crystal  case  method  remark  result
hydrolysis of the Si–Si bond in the SiGe cluster model SiF$_3$-Si(GeH$_3$)$_3$ in aqueous solution  3 additional explicit water molecules, pure water, associative mechanism  PBE0-D3(BJ)/SMD//B3LYP-D4  this method missed its lab check  effective activation Gibbs energy at 25 °C (maximum rise above the lowest preceding minimum, reactants included) 77.9 kJ mol⁻¹; log10 of the pseudo-first-order Eyring rate constant per bond in s⁻¹ at 25 °C in pure water -0.9
bare (111) surface of cubic bixbyite In$_2$O$_3$  surface In atom (bonded to 5 O, and to Cl of the adsorbate; 1.1 Å below the adsorbate-free surface's top heavy atom; one of 3 alike) beside reacted ZrCl4 (split into Cl3Zr (on In and O) and Cl (on In)), surface coverage 0.56 nm⁻²  r²SCAN on r²SCAN+rVV10 geometries  other products may be lower  ground-state Bader charge of In 1.88 e; Bader charge of In with the core hole (hole charge included) 2.31 e; range (max − min) of In 3d5/2 shifts over like atoms in the initial-state approximation 0.19 eV
amorphous In-Zn-O with In:Zn = 2:1  O atom (bonded to 3 In and 1 Zn; 2.85 Å from the defect) at an O vacancy (charge 0; the missing O was bonded to 3 In; nearest metals In at 1.6 Å, In at 2.0 Å, In at 2.1 Å, Zn at 3.6 Å and Zn at 3.6 Å)  LAK on r²SCAN geometries  such values missed their lab check; a learned potential made the glass  C_Q (e²qQ/h) of ¹⁷O -2.74 MHz
clean (001) surface of monoclinic ZrO$_2$  ordered monolayer of C6H6O (R-OH → RO* + H*, R = phenyl, H* on a surface anion), 3.73 molecules per square nanometre, with 1 in the computational cell  rev-vdW-DF2  not checked against measurements; the surface may rebuild to a lower form  average reaction energy per adsorbate (uncoated surface and gas as reference, negative = favourable) -2.07 eV; monolayer formation energy per unit area from the uncoated surface and the gas (negative if favourable) -7.7 eV/nm²
aqueous cleavage of the Si-Si bond of SiH(OSiH3)(SiH3)-SiH3 (a cluster model of silicon's native oxide) by acid hydrolysis with H3O⁺  direct reaction in 1 M etchant without forming an adduct, 3 extra explicit solvent waters  r²SCAN-D4/SMD//B3LYP-D4  this method missed its lab check; probably too high, as the hydronium must stay beside the bond  effective activation Gibbs energy at 25 °C (maximum rise above the lowest preceding minimum, reactants included) 156.1 kJ mol⁻¹; lg(k/s⁻¹) per bond from Eyring theory at 25 °C and c(etchant) = 1 mol/L -14.6
fluorinated alpha-Al$_2$O$_3$(0001), 10.2 F/nm²  reaction Al* + 3 F* + 3 CF3COOH(g) → Al vacancy + Al(CF3COO)3(g) + 3 HF(g) at a top Al atom (originally bonded to 3 F and 3 O), after surface restructuring, in a cell of 1.37 nm²  ωB97M-V//r²SCAN+rVV10  r2SCAN+rVV10 missed its lab check on which materials etch; the surface has many rebuilt forms, and lower ones may exist  ΔE$_{rxn}$ per atom removed (overall reaction) 4.61 eV
Si$_3$N$_4$ (amorphous, surface NH$_2$: 4.3 nm⁻², surface NH: 4.3 nm⁻²)  etch step (*N)2(*NH)Si(NH2) + HF(g) + NH3(g) → (*N)2(*NH)SiF + NH3(g) + NH3(g) (HF replacing NH2, with NH3 as the proton's relay), surface Si with pre-reaction bonds to N of 1.71, 1.71, 1.81 and 1.85 Å, of which the 1.71 Å one breaks, lateral cell area 1.16 nm²  r²SCAN+rVV10  this method missed its lab check on barriers; its edge-sharing tetrahedra may be unusually reactive; one patch of a glass that a learned potential made; one site of one small amorphous model; the surface is metastable, as it has a lower form  E$_{TS}$ (relative to separated reactants) -0.53 eV; ΔE‡_rev (adsorbed products → TS) 1.25 eV
thermal ALD of NiSi on Ni/Si-terminated NiSi(010) (axes b < a < c) from NiCp2, then Si2H6  doses: 10 Pa for 2 s then 100 Pa for 10 s, with 5 s purges  a mean-field microkinetic model on RPBE//rev-vdW-DF2 (worse than guessing on published processes)  this model missed its lab check; may include a sideways shift of the top layer, which this method favours; growth from the precursor alone may be false; the model has no sink for the precursor's carbon, so any that stays limits growth; no growth of NiSi; that may be false, as this functional puts deposition too far uphill  net per-cycle Ni growth at 100 °C 0.00 atoms/nm²; net per-cycle Si growth at 100 °C 0.0064 atoms/nm²; net per-cycle Ni growth at 200 °C 0.0078 atoms/nm²; net per-cycle Si growth at 200 °C 0.016 atoms/nm²; net per-cycle Ni growth at 400 °C 0.022 atoms/nm²; net per-cycle Si growth at 400 °C 0.044 atoms/nm²
(101) face of α-cristobalite (SiO$_2$) bearing 4.9 single silanols (≡Si–OH) per square nanometre  reaction La-O-H* + TiCl4 → La-O-TiCl3* + HCl (next cycle's ligand exchange; following O-H* + LaCp3 → O-La(C5H5)2* + CpH and then O-La(C5H5)2* + H2O → O-La(C5H5)(OH)* + CpH and then O-La(C5H5)(OH)* + H2O → O-La(OH)2* + CpH; the grafted La is bonded to two O and two OH of the surface), 1.63 nm² supercell  r²SCAN+rVV10  the starting surface has a lower form  position of the slab's highest filled level on the vacuum scale following the reaction and release of any volatile product -7.64 eV; E$_{LUMO}$ − E$_{vac}$ of the slab after reaction, with any gaseous byproduct removed -3.87 eV; μ$_{after}$ − μ$_{before}$ for the surface in this step (per cell, outward component, without any gaseous product) -0.32 e Å
non-polar orthorhombic HfO$_2$ (space group Pbcn) co-doped with 3.12 cat.% Sr and 3.12 cat.% W  zero stress, one Hf$_{30}$SrWO$_{64}$ special quasirandom structure (SQS)  r²SCAN+rVV10  -  effective coordination number of O 2.8; average bond length of O 2.072 Å
the transition state of the gas-phase oxygen transfer Cu(acac) + N2O → CuO(acac) + N2  triplet path, step 1 of 2; acac: acetylacetonate  ωB97X-D3(BJ)  -  d(N–O) for the bond broken by the reaction 1.24 Å; Mayer bond order of the reaction's scissile N–O bond 1.50; Cu–O distance (bond formed in the reaction) 2.83 Å; Mayer bond order for the copper–oxygen bond established in the course of the reaction 0.11
amorphous In-Ga oxide (In:Ga = 1:1)  random atom, defect-free  HSE06 ΔSCF on r²SCAN geometries  not checked against measurements; a learned potential made the glass  average O 1s binding energy shift of the 7 O atoms coordinated by 3 In, with respect to the O average in the defect-free film -0.57 eV; average O 1s BE shift for the 6 sites with 3 In and 1 Ga nearest neighbors (vs. the O mean in the defect-free film) 0.15 eV; average O 1s binding energy shift of the 3 O atoms coordinated by 4 In, with respect to the O average in the defect-free film -0.02 eV; average O 1s BE shift for the 17 sites with 1 In and 2 Ga nearest neighbors (vs. the O mean in the defect-free film) 0.15 eV